Relaxed structures from a DFT study of Cd on Zn's site at the Te core of the 30° Shockley partial in ZnTe (F-43m)

They can include metastable forms and reference structures, such as a clean host or a free molecule. Learned potentials proposed many of the starting structures, and made any amorphous part.

The defect in the dipole's cell (CdTe288Zn287, charge +3, net moment 1 μB), relaxed in r2SCAN:
576
Lattice="23.1802 -21.2111 1.0321 21.8721 21.2111 -1.1864 0 0 17.2967" pbc="T T T"
Te 11.888 10.15 -0.542
Zn 29.397 11.062 -0.54
Te 29.386 13.7 -0.51
Te 16.958 6.617 -0.368
Zn 26.94 7.524 -0.412
Te 19.427 10.143 -0.374
Te 26.916 10.163 -0.437
Zn 14.401 11.017 -0.436
Zn 21.922 11.025 -0.375
Te 14.421 13.679 -0.434
Te 21.93 13.675 -0.357
Zn 16.934 14.546 -0.361
Zn 24.423 14.563 -0.394
Zn 24.535 3.982 -0.257
Te 24.465 6.622 -0.344
Zn 19.457 7.494 -0.337
Te 24.472 17.215 -0.328
Zn 19.505 18.098 -0.261
Te 22.063 3.085 -0.228
Zn 22.25 0.445 -0.064
Zn 29.673 0.503 -0.067
Te 27.239 -0.454 -0.049
Zn 14.819 0.459 -0.035
Te 24.938 -3.974 0.124
Zn 19.917 -3.089 0.107
Te 12.383 -0.536 0.133
Te 17.433 -3.976 0.164
Zn 27.434 -3.105 0.158
Te 15.012 -7.511 0.349
Te 30.059 -7.486 0.298
Te 32.585 -3.91 0.285
Zn 12.453 -3.178 0.302
Zn 32.567 -6.601 0.385
Zn 9.985 -6.59 0.534
Te 9.938 -3.924 0.55
Te 40.171 -4.008 0.745
Zn 35.125 -3.134 0.653
Zn 5.093 -3.106 0.792
Te 42.832 -0.457 0.921
Te 5.307 -0.448 0.874
Te 35.369 -0.447 0.945
Zn 2.809 0.463 0.992
Zn 40.366 0.459 0.965
Te 40.563 3.101 1.176
Zn 5.526 3.983 1.275
Zn 35.699 4.099 1.329
Te 35.685 6.71 1.398
Zn 33.176 0.732 1.547
Zn 8.093 7.523 1.536
Te 33.19 3.29 1.596
Zn 30.661 7.584 1.603
Te 30.654 10.209 1.608
Te 10.726 3.055 1.65
Te 13.175 6.619 1.702
Te 28.201 6.651 1.745
Te 15.665 10.145 1.735
Zn 25.661 11.037 1.733
Zn 28.147 14.569 1.674
Zn 13.227 3.97 1.775
Zn 28.236 4.018 1.825
Te 20.717 6.617 1.834
Zn 15.685 7.492 1.778
Zn 23.205 7.502 1.816
Te 23.174 10.147 1.784
Zn 18.17 11.02 1.783
Te 18.187 13.673 1.799
Te 25.661 13.682 1.757
Zn 20.69 14.558 1.812
Te 18.309 3.087 1.906
Te 25.79 3.087 1.915
Zn 20.797 3.972 1.919
Te 20.751 17.21 1.884
Zn 23.254 18.115 1.856
Te 16.051 -0.449 2.142
Te 23.504 -0.45 2.117
Te 30.974 -0.44 2.121
Zn 18.521 0.448 2.097
Zn 25.972 0.449 2.095
Zn 11.135 0.461 2.179
Te 26.184 -18.105 2.274
Zn 21.192 -17.203 2.314
Te 21.173 -3.972 2.28
Te 28.736 -3.968 2.346
Zn 16.17 -3.094 2.315
Zn 23.663 -3.096 2.271
Te 21.257 -14.56 2.39
Te 28.766 -14.575 2.412
Zn 23.759 -13.672 2.382
Te 23.78 -11.025 2.401
Zn 26.285 -10.153 2.429
Zn 18.788 -10.135 2.43
Te 18.752 -7.494 2.407
Te 26.274 -7.498 2.388
Zn 21.246 -6.618 2.365
Zn 28.778 -6.635 2.447
Zn 31.244 -3.117 2.395
Zn 16.314 -13.643 2.473
Te 16.293 -11.012 2.508
Te 31.303 -11.034 2.534
Zn 13.752 -6.647 2.516
Te 13.701 -4.012 2.461
Zn 33.813 -10.165 2.634
Zn 11.274 -10.128 2.648
Te 33.828 -7.492 2.574
Te 11.25 -7.49 2.667
Zn 36.348 -6.657 2.755
Te 36.399 -3.988 2.819
Zn 8.77 -3.083 2.84
Te 6.298 -3.997 2.936
Zn 38.935 -3.123 2.912
Te 8.847 -0.458 3.114
Te 39.102 -0.461 3.107
Zn 6.438 0.533 3.104
Zn 36.67 0.507 3.13
Zn 44.129 0.457 3.073
Te 1.568 -0.441 3.164
Zn 39.364 4.017 3.353
Te 6.785 3.139 3.456
Te 36.86 3.127 3.461
Zn 34.43 7.587 3.573
Zn 9.348 3.989 3.702
Te 9.358 6.632 3.71
Te 31.931 6.735 3.748
Zn 31.894 4.129 3.775
Zn 11.883 7.48 3.842
Te 11.889 10.146 3.782
Zn 29.39 11.057 3.785
Te 29.388 13.69 3.817
Zn 26.936 7.521 3.912
Te 19.422 10.141 3.95
Te 26.911 10.159 3.887
Zn 14.4 11.012 3.888
Zn 21.919 11.024 3.948
Te 14.423 13.675 3.889
Zn 24.422 14.565 3.931
Te 14.53 3.082 3.971
Te 29.498 3.123 3.991
Zn 17.029 3.972 4.044
Te 16.948 6.615 3.956
Te 24.461 6.619 3.981
Zn 19.449 7.493 3.987
Te 21.929 13.674 3.968
Zn 16.936 14.545 3.962
Te 24.471 17.216 4.006
Te 22.056 3.081 4.098
Zn 24.529 3.978 4.067
Zn 19.514 18.099 4.055
Te 27.246 -0.454 4.275
Te 19.759 -0.448 4.281
Zn 22.236 0.441 4.262
Zn 14.825 0.469 4.295
Zn 29.678 0.504 4.256
Te 24.942 -3.976 4.447
Zn 19.904 -3.092 4.429
Te 12.383 -0.475 4.398
Te 22.43 -18.107 4.458
Zn 24.941 -17.211 4.45
Te 25.008 -14.565 4.536
Te 22.506 -7.499 4.529
Zn 25.004 -6.628 4.539
Te 17.418 -3.976 4.484
Zn 27.437 -3.105 4.482
Te 17.529 -14.557 4.618
Zn 20.027 -13.669 4.56
Zn 27.52 -13.693 4.58
Te 20.032 -11.026 4.584
Te 27.545 -11.036 4.597
Zn 22.53 -10.146 4.562
Te 30.059 -7.494 4.63
Zn 17.491 -6.619 4.567
Te 32.584 -3.913 4.61
Zn 12.45 -3.104 4.619
Zn 30.053 -10.163 4.692
Zn 15.037 -10.141 4.677
Te 15.002 -7.506 4.671
Zn 32.566 -6.604 4.713
Te 12.535 -10.997 4.792
Zn 10.014 -6.675 4.873
Te 10.006 -4.047 4.93
Zn 35.123 -3.136 4.977
Te 40.177 -4.009 5.067
Zn 5.088 -3.09 5.123
Te 42.854 -0.454 5.217
Te 5.267 -0.437 5.28
Te 35.365 -0.448 5.266
Zn 40.383 0.457 5.275
Zn 10.081 0.388 5.406
Zn 2.781 0.468 5.367
Te 40.568 3.1 5.498
Zn 5.519 3.995 5.625
Zn 35.697 4.096 5.646
Te 35.683 6.707 5.708
Zn 33.172 0.731 5.868
Te 10.585 3.002 5.851
Te 33.189 3.289 5.917
Zn 8.115 7.469 5.885
Zn 30.66 7.573 5.926
Te 30.654 10.196 5.929
Te 13.132 6.546 6.02
Zn 28.141 14.554 5.997
Zn 13.147 3.869 6.069
Zn 28.236 4.013 6.147
Te 28.199 6.644 6.068
Zn 15.644 7.45 6.101
Zn 23.196 7.494 6.14
Te 15.646 10.112 6.058
Te 23.166 10.139 6.108
Zn 18.152 10.999 6.108
Zn 25.654 11.027 6.058
Te 18.175 13.656 6.123
Te 25.654 13.672 6.082
Zn 20.677 14.546 6.135
Te 18.292 3.077 6.23
Te 25.79 3.083 6.237
Zn 20.785 3.963 6.245
Te 20.707 6.607 6.157
Te 20.734 17.2 6.208
Zn 23.233 18.104 6.181
Te 23.509 -0.455 6.433
Te 30.973 -0.441 6.446
Zn 18.499 0.441 6.429
Zn 25.975 0.446 6.416
Te 16.02 -0.463 6.475
Te 26.177 -18.101 6.614
Zn 21.199 -17.207 6.631
Te 21.176 -3.977 6.595
Zn 16.159 -3.11 6.644
Zn 23.665 -3.1 6.592
Te 21.259 -14.563 6.712
Zn 23.762 -13.678 6.7
Te 23.779 -11.029 6.724
Zn 18.788 -10.14 6.749
Te 18.753 -7.499 6.722
Te 26.273 -7.502 6.713
Zn 21.246 -6.623 6.685
Te 28.736 -3.969 6.671
Zn 31.244 -3.118 6.72
Te 28.767 -14.572 6.758
Zn 16.313 -13.65 6.792
Te 16.294 -11.021 6.82
Zn 26.283 -10.157 6.751
Zn 13.746 -6.635 6.839
Zn 28.775 -6.634 6.772
Te 13.683 -3.999 6.791
Te 31.308 -11.071 6.87
Te 33.826 -7.503 6.898
Zn 11.281 -10.161 6.981
Zn 33.81 -10.178 6.959
Te 11.263 -7.532 7.017
Zn 36.345 -6.664 7.077
Te 36.397 -3.993 7.14
Zn 8.782 -3.14 7.111
Zn 38.931 -3.124 7.229
Te 6.294 -4.015 7.261
Te 39.101 -0.461 7.415
Zn 36.669 0.509 7.446
Zn 44.09 0.46 7.398
Te 8.965 -0.566 7.536
Te 1.513 -0.45 7.498
Zn 6.508 0.452 7.484
Zn 39.362 4.018 7.673
Te 6.771 3.073 7.8
Te 36.857 3.13 7.783
Zn 34.435 7.553 7.894
Zn 9.338 3.822 8.021
Zn 31.892 4.119 8.099
Te 9.373 6.512 8.058
Te 31.93 6.722 8.071
Te 11.881 10.115 8.104
Zn 29.386 11.028 8.107
Te 29.372 13.658 8.141
Zn 11.874 7.443 8.164
Zn 26.932 7.508 8.234
Te 26.904 10.143 8.21
Zn 14.389 10.995 8.209
Te 14.414 13.66 8.212
Te 14.46 3.038 8.29
Te 29.495 3.117 8.315
Te 16.924 6.584 8.277
Te 24.456 6.611 8.302
Zn 19.429 7.471 8.308
Te 19.408 10.122 8.273
Zn 21.905 11.01 8.271
Te 21.915 13.661 8.291
Zn 16.925 14.535 8.283
Zn 24.408 14.55 8.254
Te 24.449 17.201 8.33
Te 22.056 3.077 8.417
Zn 16.98 3.933 8.36
Zn 24.529 3.973 8.389
Zn 19.492 18.093 8.375
Te 19.78 -0.458 8.584
Te 27.242 -0.457 8.601
Zn 14.668 0.409 8.569
Zn 22.253 0.439 8.577
Zn 29.675 0.499 8.582
Zn 19.917 -3.102 8.748
Te 22.418 -18.106 8.787
Zn 24.927 -17.207 8.78
Te 17.436 -3.991 8.797
Te 24.94 -3.979 8.772
Zn 27.434 -3.108 8.807
Te 12.185 -0.583 8.756
Te 17.525 -14.556 8.942
Te 25.001 -14.561 8.863
Zn 20.024 -13.669 8.88
Zn 27.511 -13.684 8.912
Te 20.027 -11.025 8.908
Te 27.541 -11.031 8.924
Zn 22.526 -10.147 8.884
Te 22.503 -7.5 8.853
Zn 17.502 -6.633 8.888
Zn 25.002 -6.631 8.863
Te 32.585 -3.914 8.933
Zn 15.044 -10.162 8.993
Zn 30.052 -10.163 9.008
Te 15.017 -7.53 8.975
Te 30.059 -7.495 8.951
Zn 32.566 -6.605 9.034
Zn 12.44 -3.169 8.995
Te 12.549 -11.038 9.111
Zn 9.995 -6.718 9.207
Te 9.973 -4.09 9.268
Zn 35.124 -3.136 9.299
Te 40.16 -4.017 9.388
Zn 5.071 -3.127 9.445
Te 42.813 -0.459 9.533
Te 5.213 -0.466 9.6
Te 35.371 -0.448 9.589
Zn 40.352 0.459 9.595
Zn 2.738 0.468 9.677
Te 40.557 3.101 9.822
Zn 5.509 3.982 9.957
Zn 35.697 4.095 9.975
Te 35.681 6.706 10.044
Zn 33.176 0.728 10.193
Te 33.188 3.286 10.243
Zn 8.109 7.468 10.179
Te 10.667 2.949 10.302
Zn 30.657 7.557 10.25
Te 30.651 10.176 10.253
Zn 28.12 14.5 10.321
Zn 13.182 3.904 10.434
Te 13.149 6.564 10.352
Te 28.195 6.635 10.392
Zn 15.659 7.459 10.428
Te 15.648 10.117 10.382
Te 23.156 10.127 10.43
Zn 18.153 11 10.431
Zn 25.644 11.005 10.38
Te 25.632 13.646 10.406
Te 18.168 13.655 10.445
Te 18.29 3.074 10.539
Zn 28.233 4.005 10.472
Te 20.703 6.602 10.476
Zn 23.192 7.484 10.461
Zn 20.669 14.543 10.457
Te 20.713 17.196 10.528
Zn 23.206 18.101 10.499
Te 25.787 3.079 10.561
Zn 20.783 3.959 10.561
Te 16.039 -0.474 10.712
Zn 18.515 0.44 10.708
Zn 25.971 0.443 10.742
Te 23.503 -0.456 10.76
Te 30.974 -0.443 10.771
Te 26.165 -18.105 10.942
Te 21.174 -3.976 10.924
Zn 23.663 -3.101 10.917
Zn 11.114 0.389 10.936
Zn 21.186 -17.201 10.956
Te 21.253 -14.559 11.036
Zn 23.755 -13.672 11.025
Te 23.776 -11.025 11.048
Te 26.272 -7.5 11.038
Zn 21.245 -6.622 11.011
Te 28.736 -3.971 10.995
Zn 16.19 -3.113 10.952
Zn 31.244 -3.119 11.044
Te 28.763 -14.583 11.077
Zn 16.311 -13.649 11.118
Zn 26.281 -10.155 11.078
Zn 18.786 -10.14 11.076
Te 18.751 -7.499 11.053
Zn 28.776 -6.637 11.095
Te 13.74 -4.077 11.09
Te 31.307 -11.075 11.181
Te 16.29 -11.019 11.152
Te 33.824 -7.506 11.219
Zn 13.771 -6.709 11.154
Zn 11.29 -10.222 11.294
Zn 33.809 -10.182 11.276
Te 11.289 -7.602 11.311
Zn 36.343 -6.665 11.399
Te 36.395 -3.994 11.465
Zn 8.739 -3.319 11.476
Te 6.238 -4.071 11.594
Zn 38.929 -3.125 11.556
Te 39.1 -0.462 11.748
Zn 44.037 0.466 11.707
Te 1.446 -0.45 11.797
Zn 6.284 0.489 11.815
Zn 36.669 0.506 11.777
Te 8.692 -0.66 12.038
Zn 39.358 4.019 12
Te 6.778 3.078 12.126
Te 36.855 3.127 12.111
Zn 34.433 7.565 12.232
Zn 9.348 3.921 12.349
Zn 31.894 4.12 12.426
Te 9.362 6.58 12.372
Te 31.93 6.725 12.4
Te 11.884 10.137 12.427
Zn 29.385 11.017 12.431
Zn 11.884 7.47 12.487
Te 26.902 10.138 12.534
Zn 14.396 11.008 12.533
Te 29.382 13.646 12.461
Te 14.417 13.67 12.536
Te 14.536 3.067 12.626
Te 29.496 3.118 12.641
Te 16.951 6.61 12.603
Te 24.455 6.609 12.626
Zn 19.45 7.485 12.633
Zn 26.931 7.503 12.559
Te 19.415 10.133 12.597
Zn 21.911 11.011 12.596
Te 21.907 13.659 12.615
Zn 16.929 14.541 12.609
Zn 24.397 14.539 12.576
Te 24.411 17.187 12.647
Te 22.052 3.077 12.739
Zn 17.034 3.965 12.688
Zn 24.526 3.97 12.713
Zn 19.496 18.098 12.706
Te 12.519 -0.576 12.939
Te 27.243 -0.455 12.925
Te 19.75 -0.449 12.907
Zn 22.231 0.438 12.899
Zn 14.918 0.451 12.891
Zn 29.676 0.501 12.906
Te 22.405 -18.103 13.11
Zn 24.914 -17.198 13.103
Te 17.428 -3.98 13.13
Te 24.939 -3.975 13.097
Zn 19.913 -3.091 13.074
Zn 27.434 -3.105 13.13
Te 24.997 -14.556 13.185
Zn 20.022 -13.667 13.207
Zn 27.512 -13.692 13.236
Te 20.027 -11.024 13.234
Te 27.542 -11.036 13.247
Zn 22.525 -10.145 13.209
Te 22.503 -7.497 13.179
Zn 17.499 -6.626 13.216
Zn 25.001 -6.627 13.187
Zn 12.508 -3.209 13.245
Te 17.524 -14.556 13.268
Zn 15.041 -10.161 13.33
Zn 30.055 -10.173 13.329
Te 15.014 -7.526 13.325
Te 30.06 -7.501 13.273
Te 32.584 -3.915 13.257
Zn 32.565 -6.607 13.357
Te 12.541 -11.023 13.461
Zn 10.037 -6.834 13.497
Te 10.079 -4.213 13.511
Zn 35.123 -3.137 13.625
Te 40.164 -4.012 13.715
Zn 5.015 -3.139 13.763
Te 5 -0.469 13.887
Te 42.826 -0.455 13.878
Te 35.37 -0.449 13.918
Zn 40.361 0.457 13.929
Zn 2.578 0.504 13.993
Te 40.555 3.101 14.148
Zn 5.521 3.977 14.287
Zn 35.698 4.096 14.301
Te 35.684 6.706 14.373
Zn 33.176 0.729 14.521
Zn 8.106 7.473 14.523
Te 10.723 3.214 14.59
Te 33.189 3.288 14.57
Zn 30.66 7.57 14.578
Te 30.655 10.193 14.584
Zn 28.128 14.522 14.634
Zn 13.275 4.002 14.749
Te 13.19 6.642 14.675
Te 28.198 6.643 14.718
Te 15.667 10.152 14.708
Zn 25.653 11.017 14.705
Te 25.642 13.659 14.724
Zn 28.234 4.012 14.797
Te 20.715 6.612 14.804
Zn 15.699 7.504 14.753
Zn 23.202 7.494 14.788
Te 23.166 10.137 14.756
Zn 18.172 11.02 14.757
Te 18.179 13.671 14.772
Zn 20.68 14.552 14.787
Zn 23.219 18.103 14.835
Te 8.707 -0.687 14.89
Te 18.311 3.085 14.874
Te 25.788 3.084 14.885
Zn 20.799 3.97 14.891
Te 20.724 17.203 14.859
Te 23.498 -0.451 15.08
Te 16.062 -0.45 15.114
Te 30.973 -0.441 15.095
Zn 18.532 0.449 15.073
Zn 25.968 0.447 15.064
Cd 11.265 0.541 15.139
Te 21.172 -3.971 15.248
Zn 23.662 -3.096 15.242
Te 26.154 -18.09 15.265
Zn 21.183 -17.2 15.283
Zn 21.246 -6.618 15.336
Te 28.735 -3.968 15.318
Zn 16.192 -3.095 15.293
Te 21.252 -14.558 15.361
Te 28.762 -14.586 15.406
Zn 23.754 -13.672 15.351
Zn 16.313 -13.649 15.447
Te 23.776 -11.024 15.372
Zn 26.28 -10.151 15.398
Zn 18.788 -10.137 15.402
Te 18.752 -7.495 15.379
Te 26.272 -7.497 15.36
Zn 28.776 -6.633 15.414
Te 13.721 -4.015 15.435
Zn 31.244 -3.118 15.367
Te 31.307 -11.069 15.511
Te 16.294 -11.019 15.482
Te 33.825 -7.499 15.544
Zn 13.757 -6.658 15.49
Zn 11.284 -10.171 15.648
Zn 33.809 -10.174 15.603
Zn 8.758 -3.302 15.584
Te 11.271 -7.539 15.691
Zn 36.346 -6.661 15.725
Te 36.398 -3.991 15.79
Te 6.259 -4.046 15.879
Zn 38.933 -3.123 15.884
Zn 6.378 0.488 15.923
Te 39.104 -0.46 16.079
Zn 36.672 0.507 16.103
Zn 44.055 0.465 16.066
Te 1.467 -0.451 16.173
Zn 39.361 4.019 16.327
Te 6.841 3.056 16.428
Te 36.858 3.128 16.437
Zn 34.434 7.571 16.556
Zn 9.402 3.928 16.738
Te 9.37 6.593 16.718
Te 31.931 6.731 16.725
Zn 31.893 4.125 16.75
Zn 11.889 7.484 16.818
Te 14.535 3.085 16.954
Te 29.495 3.121 16.965
Zn 17.039 3.969 17.016
Te 19.777 -0.445 17.25
Te 22.408 -18.102 17.434
Zn 24.915 -17.198 17.432
Te 24.996 -14.555 17.511
Zn 20.025 -13.666 17.534
Zn 22.528 -10.144 17.535
Te 22.503 -7.496 17.503
Zn 17.499 -6.62 17.542
Zn 25.002 -6.627 17.512
Te 17.527 -14.555 17.595
Zn 27.506 -13.678 17.555
Te 20.029 -11.023 17.56
Te 27.541 -11.025 17.567
Zn 30.05 -10.152 17.648
Zn 15.043 -10.146 17.652
Te 12.547 -11.017 17.786
